Calculated properties

Compound & Space group & Method & Weighted surface energy ⟨γ⟩ from the Wulff construction (slabs optimised with an ML potential, not with DFT) [J/m^2] & Area fraction of the dominant facet family in the Wulff shape (MLIP-relaxed slabs, no DFT relaxation) [%] & Wulff shape flatness (MLIP-relaxed slabs, no DFT relaxation) & Wulff shape elongation (MLIP-relaxed slabs, no DFT relaxation) & Wulff shape sphericity (MLIP-relaxed slabs, no DFT relaxation) \\
\hline
NaBa3TaO6 & R-3c & a learned potential, on slabs that it relaxed and DFT didn't & 1.01 & 44 & 1 & 1.11 & 0.94 \\
GdCuO3 & R-3c & a learned potential, on slabs that it relaxed and DFT didn't & 1.12 & 61 & 1.34 & 1 & 0.90 \\